1. Sc<sub>8</sub>CN<sub>3</sub>S<sub>3</sub> in No. 166, neutral C antisite on the N site (C<sub>N</sub>), relative to the pure elements, supercell of 60 atoms: PBEsol defect formation enthalpy ΔH<sub>f</sub> 2.48 eV
2. RbGaBiH in No. 156, neutral Ga vacancy (V<sub>Ga</sub>), relative to the pure elements, supercell of 36 atoms: MACE-MPA-0 (machine-learned potential) defect formation enthalpy ΔH<sub>f</sub> 1.19 eV
3. Pb<sub>5</sub>Sn<sub>3</sub>Te<sub>8</sub> in No. 65, neutral Te vacancy (V<sub>Te</sub>) (site 1 of 5), relative to the pure elements, supercell of 32 atoms: optB88-vdW (remark: doubtful: it includes the strain energy of another functional's geometry) defect formation enthalpy ΔH<sub>f</sub> 2.27 eV
4. PtPd<sub>9</sub>Au<sub>2</sub> in No. 123, neutral Pd vacancy (V<sub>Pd</sub>) (site 1 of 4), relative to the pure elements, supercell of 24 atoms: r2SCAN defect formation enthalpy ΔH<sub>f</sub> 1.07 eV
5. In<sub>7</sub>As<sub>2</sub>Sb<sub>5</sub> in No. 1, neutral native Sb interstitial (Sb<sub>i</sub>), relative to the pure elements, supercell of 42 atoms: HSE06 (remark: doubtful: it includes the strain energy of another functional's geometry) defect formation enthalpy ΔH<sub>f</sub> 2.45 eV
6. ordered GeS<sub>0.375</sub>Te<sub>0.625</sub> in No. 8, neutral S antisite on the Ge site (S<sub>Ge</sub>) (site 3 of 5), relative to the pure elements, supercell of 32 atoms: LDA (remark: doubtful: it includes the strain energy of another functional's geometry) defect formation enthalpy ΔH<sub>f</sub> 1.07 eV
7. Fe<sub>3</sub>Co<sub>3</sub>PdNi<sub>9</sub> in No. 6, neutral Fe antisite on the Ni site (Fe<sub>Ni</sub>) (site 6 of 9), relative to the pure elements, supercell of 32 atoms: HSE06 (remark: doubtful: it includes the strain energy of another functional's geometry) defect formation enthalpy ΔH<sub>f</sub> 0.35 eV
8. Sc<sub>5</sub>Au<sub>4</sub>In in No. 123, neutral Sc antisite on the In site (Sc<sub>In</sub>), relative to the pure elements, supercell of 40 atoms: PET-MAD-S 1.6 (machine-learned potential) defect formation enthalpy ΔH<sub>f</sub> 0.77 eV
9. ZrMoSeTe<sub>3</sub> in No. 156, neutral Mo vacancy (V<sub>Mo</sub>), relative to the pure elements, supercell of 24 atoms: HSE06 (remark: doubtful: it includes the strain energy of another functional's geometry) defect formation enthalpy ΔH<sub>f</sub> 3.65 eV
10. SrCaZn<sub>2</sub>As<sub>3</sub> in No. 2, neutral As vacancy (V<sub>As</sub>) (7-fold site), relative to the pure elements, supercell of 28 atoms: r2SCAN defect formation enthalpy ΔH<sub>f</sub> 3.15 eV
11. Pd<sub>2</sub>SnSe<sub>3</sub> in No. 147, neutral interstitial Ne atom (Ne<sub>i</sub>), relative to the pure elements, supercell of 36 atoms: r2SCAN defect formation enthalpy ΔH<sub>f</sub> 1.60 eV
12. ZrNiInSe3 in Cmcm, neutral Zr vacancy, 36-atom cell, from the pure elements: PBEsol defect formation enthalpy ΔH<sub>f</sub> 4.50 eV